| compound | space group | case | functional | ionization energy [eV] |
|---|---|---|---|---|
| (010)-oriented Ca$_3$Si$_8$P$_{14}$ surface | P2$_1$/c, monoclinic | terminated by 3 P over 3 Si, from the bulk band edges | HSE06 | 5.37 |
| (211)-oriented strontium metagermanate surface | Pm-3m, cubic | terminated by a half layer of O over SrGeO, from the bulk band edges | HSE06 | 7.50 |
| CsVO$_2$(SeO$_3$) | P2$_1$, monoclinic | (100) surface, terminated by O over O and Se, from the bulk band edges | HSE06 | 7.57 |
| (11-2)-oriented β-osmium tetraphosphide surface | - | terminated by 2 P over 3 P, from the bulk band edges | HSE06 | 6.09 |
| Cs2NaC6N9 | P63/m | (21-30) surface, ending in 0.5 N (out of 2 N) over C, N (out of CN2), 0.5 N (out of NaN), C, N (out of CN2), Cs, half a plane of N and C, from the bulk band edges | HSE06 | 7.03 |
| (001)-oriented BaRh$_2$Si$_9$ surface | C2/c, monoclinic | terminated by Si over 2 Si, from the bulk band edges | r2SCAN | 4.51 |
| (131)-oriented Mg$_5$CoO$_6$ surface | C2/m, monoclinic | terminated by Mg$_5$CoO$_6$ over Mg$_5$CoO$_6$, from the bulk band edges | r2SCAN+U | 4.70 |
| (001)-oriented Mg$_2$Cd$_2$TeSe$_3$ surface | C2, monoclinic | terminated by a half layer of Cd over Te, from the bulk band edges | r2SCAN+rVV10 | 6.05 |
| (11-1)-oriented La$_2$Ti$_3$O$_9$ surface | C2/m, monoclinic | terminated by a half layer of O over LaTi$_2$O$_2$, 4 O and La$_2$Ti$_2$O$_2$, from the bulk band edges | HSE06 | 7.59 |
| (101)-oriented ordered In$_{0.75}$Ga$_{0.25}$Sb surface | I-42m, tetragonal | terminated by a half layer of Sb over In, from the bulk band edges | HSE06 | 4.68 |
| (010)-oriented AgHg$_2$BS$_4$ surface | Pmn2$_1$, orthorhombic | terminated by 2 S over 2 Hg, from the bulk band edges | HSE06 | 6.38 |
| (100)-oriented Cs$_6$GaSb$_3$ surface | P2$_1$/m, monoclinic | terminated by Cs over Cs and Cs, from the bulk band edges | HSE06 | 2.22 |
| ruarsite (RuAsS) | P21/c | (100) surface, ending in S over Ru, from the bulk band edges | r2SCAN | 6.07 |
| (001)-oriented Ba$_3$NbP$_3$O surface | Pnma, orthorhombic | terminated by Ba$_3$P over 2 P, from the bulk band edges | r2SCAN+rVV10 | 3.34 |
| (10-12)-oriented Rb$_2$TiSi$_3$O$_9$ surface | P6$_3$/m, hexagonal | terminated by O (out of SiO) over O (out of RbO), O, Rb (out of RbO), O, Si, Si (out of SiO) and Rb, from the bulk band edges | r2SCAN | 6.29 |
| CuAl2Si2O7F2 | Pnma | (010) surface, ending in F over Al, from the bulk band edges | r2SCAN | 9.46 |